Within r²SCAN + T-matrix and Boltzmann transport, boron substituting for nitrogen (B<sub>N</sub>) in wurtzite gallium nitride (P6<sub>3</sub>mc, #186) (defect charge -1, spin moment 1 μ<sub>B</sub>, scattering by free carriers excluded, direction-averaged) (remark: this method missed its lab check on dopants that give free carriers; the defect's scattering is probably a little low; leaves out scattering by the defect's spin or reorientation; the change in the bonds probably reaches beyond the atoms calculated) is found to have a lattice contribution to the thermal conductivity at 300 K with 1 × 10¹⁷ defects per cm³ of 240 W m⁻¹ K⁻¹, a phonon thermal conductivity at 300 K and a defect density of 1 × 10¹⁸ cm⁻³ of 236 W m⁻¹ K⁻¹, a lattice thermal conductivity κ<sub>l</sub> (300 K, 1e19 defects/cm³) of 202 W m⁻¹ K⁻¹, a κ<sub>latt</sub>(300 K) at a defect concentration of 1×10²⁰ cm⁻³ of 102 W m⁻¹ K⁻¹ and a lattice thermal conductivity at 300 K for a defect concentration of 1 × 10²¹ cm⁻³ of 29.7 W m⁻¹ K⁻¹. Within r²SCAN on HSE06 geometries, a substitutional nitrogen impurity neighboring a substitutional aluminum impurity (N<sub>Ge</sub>–Al<sub>Ge</sub>) in diamond-cubic germanium (Fd-3m, #227) (at the measured lattice, charge -1, spin 1/2, about Cs symmetry, nucleus: Ge with 4 Ge at 2.45 Å, 4.05 Å from the atom with the most spin, mean of 2 alike) (remark: this charge is never the stable one; the isotropic part lacks core polarization) is found to have an a<sub>iso</sub>(⁷³Ge) of -15.0 MHz and a ⁷³Ge anisotropic hf coupling A<sub>aniso</sub> (A∥ = A<sub>iso</sub> + 2A_aniso) of -1.95 MHz.